Formula  Space group  Case  Theory  Result
PaLiF₆  No. 225  gap: own, wavelength: 589, thickness: 500  r²SCAN  theoretical height of the onset of absorption above the band gap 0.59 eV; theoretical Kane energy of the transition across the least direct gap 0.00 eV; spread of the onset of absorption between polarisations 0.00 eV; absorption coefficient at 589 nm 0.00 per μm; limiting solar efficiency of a film 500 nm thick 0.0 %; refractive index at 589 nm 1.51
scandium carbodiimide  No. 12  gap: HSE06, wavelength: 589, thickness: 500  an independent-particle absorption spectrum (r²SCAN, shifted to HSE06's gap)  theoretical height of the onset of absorption above the band gap 0.34 eV; spread of the onset of absorption between polarisations 0.10 eV
TiSnO4  Cmmm  -  an independent-particle absorption spectrum (r²SCAN, shifted to G0W0's gap)  theoretical height of the onset of absorption above the band gap 0.70 eV
SrAs  P63/mmc  gap: own, wavelength: 589, thickness: 500  r²SCAN  theoretical height of the onset of absorption above the band gap 0.23 eV; theoretical Kane energy of the transition across the least direct gap 1.29 eV; spread of the onset of absorption between polarisations 0.47 eV; absorption coefficient at 589 nm 33.51 per μm; limiting solar efficiency of a film 500 nm thick 3.3 %; refractive index at 589 nm 2.87
Cs2CdI2Cl2  I4/mmm  gap: HSE06, wavelength: 589, thickness: 500  an independent-particle absorption spectrum (r²SCAN+rVV10, shifted to HSE06's gap)  theoretical height of the onset of absorption above the band gap 0.27 eV; spread of the onset of absorption between polarisations 0.11 eV; absorption coefficient at 589 nm 0.00 per μm; limiting solar efficiency of a film 500 nm thick 0.9 %; refractive index at 589 nm 1.90; birefringence at 589 nm 0.102
RbSbBF₇  No. 198  gap: HSE06, wavelength: 193, thickness: 500  an independent-particle absorption spectrum (r²SCAN, shifted to HSE06's gap)  theoretical height of the onset of absorption above the band gap 0.06 eV; refractive index at 193 nm 1.67; birefringence at 193 nm 0.000
CdBa₂H₆  No. 225  gap: own, wavelength: 589, thickness: 500  an independent-particle absorption spectrum (r²SCAN, shifted to LDA's gap)  theoretical height of the onset of absorption above the band gap 0.18 eV; spread of the onset of absorption between polarisations 0.00 eV; absorption coefficient at 589 nm 4.78 per μm; limiting solar efficiency of a film 500 nm thick 27.0 %
tetraphosphorus nonaoxide  No. 6  gap: own, wavelength: 589, thickness: 500  r²SCAN  theoretical height of the onset of absorption above the band gap 0.40 eV; theoretical Kane energy of the transition across the least direct gap 1.75 eV; refractive index at 589 nm 1.76; birefringence at 589 nm 0.164